Simulation summary

Task: estimate the r2SCAN result for As substituting for Se in Zn2OSe in I-42d (1 in 8).
Answer: cell spin magnetic moment 1 μ_B and largest single-site spin moment (m_max) 0.271 μ_B

Task: estimate the r2SCAN result for a neutral Ru vacancy defect (Vac_Ru) (11-fold site) in YRu6P4 in P-6m2 (33-atom cell).
Answer: average outward relaxation of the first-neighbor shell around the defect -0.046 angstrom and greatest distance moved by any host atom 0.166 angstrom

Q: What does MACE-MPA-0 (machine-learned potential) give for Ti5Pt3 in Cmmm?
A: The Hill shear modulus is 30.76 GPa, the E_VRH is 87.02 GPa, the largest normal-mode wavenumber at the simulation cell's Brillouin-zone center is 237.1 cm⁻¹, the Poisson's ratio (Voigt–Reuss–Hill average) is 0.414, the aggregate compressional wave velocity V_P is 4.422 km/s and the shear sound speed (polycrystalline) is 1.692 km/s.

Task: estimate the r2SCAN result for Cd4HgS2Se3 in Cm.
Answer: conduction-band effective mass 0.09 m_0

Task: estimate the r2SCAN result for CdHgZnS3(100) surface in P2_1 (6.0 Å film).
Answer: surface energy σ 0.38 J/m2

Task: estimate the BLYP result for L21 Ni2CuSb(110) surface (4.2 Å film).
Answer: work function 4.01 eV

Task: estimate the PBEsol result for UMn4P2(001) surface in P4_2/mnm (8.9 Å film) (remark: doubtful).
Answer: surface energy σ 3.06 J/m2

Q: What does SCAN0 give for Rb2CaThSe4 in P2/m?
A: The calculated width of the largest electronic gap close to E_F is 3.730 eV and the calculated HOMO-LUMO gap is 3.730 eV.